First-principles data

PBE predicts that the (11-20) rhombohedral AlInAsSb surface (space group R3m, no. 160) (film 4.4 angstroms in thickness) has a mean distance to the nearest neighbour of 2.557 Å, a distance between the film's outermost nuclei of 3.208 Å and a shortest distance between two atoms of 2.427 Å. PBEsol predicts that the (11-20) surface of La2O2Se (space group P-3m1) (4.0 Å film) has a mean distance to the nearest neighbour of 2.362 Å, a distance between the film's outermost nuclei of 2.323 Å and a shortest distance between two atoms of 2.194 Å. PBE predicts that the (11-20) trigonal ZnCdMgTe3 surface (space group P3m1, no. 156) (film 4.5 angstroms in thickness) has a mean distance to the nearest neighbour of 2.681 Å, a distance between the film's outermost nuclei of 2.927 Å and a shortest distance between two atoms of 2.599 Å. r2SCAN gives the (001) face-centered cubic Au surface (film 10.3 angstroms in thickness) a mean distance to the nearest neighbour of 2.910 Å, a distance between the film's outermost nuclei of 8.221 Å and a shortest distance between two atoms of 2.905 Å. PBEsol predicts that the (010) surface of Ga4AlPAs4 (space group Cm) (4.0 Å film) has a mean distance to the nearest neighbour of 2.359 Å, a distance between the film's outermost nuclei of 2.616 Å and a shortest distance between two atoms of 2.289 Å. PBEsol gives a slab model of the (111) surface of Cd (approx. thickness 13 Å, Ge instead of the outermost Cd) a mean distance to the nearest neighbour of 2.965 Å and a distance from a replaced site to the nearest atom of the rest of the film of 2.948 Å. r2SCAN predicts that the (110) surface of chalcopyrite AgInSe2 (space group I-42d) (8.8 Å film) has a mean distance to the nearest neighbour of 2.565 Å, a distance between the film's outermost nuclei of 7.506 Å and a shortest distance between two atoms of 2.495 Å. PBEsol gives the (110) surface of Co (space group Fm-3m) (3.7 Å film) a mean distance to the nearest neighbour of 2.302 Å, a distance between the film's outermost nuclei of 2.253 Å and a shortest distance between two atoms of 2.253 Å. PBEsol predicts that the (010) monoclinic Si5C3 surface (space group Cm, no. 8) (film 8.0 angstroms in thickness) has a mean distance to the nearest neighbour of 1.812 Å. PBEsol predicts that the (001) monoclinic Fe3Mn2 surface (space group C2/m, no. 12) (film 8.8 angstroms in thickness) has a mean distance to the nearest neighbour of 2.390 Å, a distance between the film's outermost nuclei of 8.014 Å and a shortest distance between two atoms of 2.361 Å. PBE predicts that the (10-10) surface of PdNiBi2 (space group P-3m1) (7.4 Å film) has a mean distance to the nearest neighbour of 2.697 Å, a distance between the film's outermost nuclei of 5.884 Å and a shortest distance between two atoms of 2.692 Å. PBEsol predicts that the (11-20) surface of MnFe3 (space group P-6m2) (4.9 Å film) (remark: doubtful) has a mean distance to the nearest neighbour of 2.295 Å, a distance between the film's outermost nuclei of 3.462 Å and a shortest distance between two atoms of 2.287 Å. PBE+D3(BJ) gives an ultrathin sheet of monoclinic Sc2Sb2S3Te3 (space group Cm, no. 8) (2 ML) a mean distance to the nearest neighbour of 2.656 Å, a height between the outermost atoms of 16.93 Å and a mean spacing of the layers of 9.694 Å. PBE predicts that the (111) L12 Ni3Pt surface (film 10.6 angstroms in thickness) has a mean distance to the nearest neighbour of 2.547 Å, a distance between the film's outermost nuclei of 8.462 Å and a shortest distance between two atoms of 2.516 Å. PBEsol predicts that the (100) orthorhombic TaVO4 surface (space group Cmmm, no. 65) (film 6.6 angstroms in thickness) has a mean distance to the nearest neighbour of 1.878 Å, a distance between the film's outermost nuclei of 6.033 Å and a shortest distance between two atoms of 1.777 Å. PBEsol predicts that the (0001) hexagonal LaCl3 surface (film 6.5 angstroms in thickness) has a mean distance to the nearest neighbour of 2.774 Å, a distance between the film's outermost nuclei of 4.583 Å and a shortest distance between two atoms of 2.723 Å.